Simulation summary

Task: estimate the HSE06-D3(BJ)//r²SCAN+rVV10 with a ωB97M-V cluster correction result for the reaction O-SiH(NMe2)2* + Me2NNH2 → O-SiH(NMe2)(NHNMe2)* + HNMe2 (co-reactant's ligand exchange; following O-H* + SiH(NMe2)3 → O-SiH(NMe2)2* + HNMe2; the grafted Si is bonded to one O of the surface) on α-cristobalite SiO2(101) at a hydroxyl coverage of 4.9 nm⁻² (one OH per silanol Si) (1.63 nm² cell) (remark: not checked against measurements).
Answer: adsorption energy before reaction (negative if bound) -1.11 eV, reaction energy (from the separated reactants to the separated products) -0.05 eV, reaction energy (from the separated reactants to the adsorbed products, before desorption) -0.77 eV and desorption energy of the gaseous product 0.72 eV

Q: What does HSE06-D3(BJ)//r²SCAN+rVV10 give for the reaction Si4H10(g) → Si2H5* + Si2H5* (dissociative adsorption; the two halves go to the two atoms of one dimer) at whichever two nearby dimer atoms give the lowest path (bare Si and bare Si) on clean Si(001)-2×1 (2.36 nm² cell) (remark: not checked against measurements)?
A: The adsorption energy before reaction (negative if bound) is -1.29 eV, the reaction energy (from the separated reactants to the product) is -3.25 eV and the reaction energy (from the separated reactants to the product, at the best site found) is -3.26 eV.

Q: What does RPBE//r²SCAN+rVV10 give for the reaction SiH3CH3(g) → SiH2CH3* + H* (dissociative adsorption) at the two atoms of one dimer (bare Ge and bare Ge) on 2×1-reconstructed clean Ge(001) surface at −1.5% biaxial in-plane strain (2.48 nm² cell) (remark: not checked against measurements)?
A: The adsorption energy before reaction (negative if bound) is 0.19 eV and the reaction energy (from the separated reactants to the product) is -0.73 eV.